Simulation summary

We ran DFT-HSE06 on AuAlSe2 (P2/c) and found that its ω_max(Γ) of the simulation cell is 378.5 1/cm.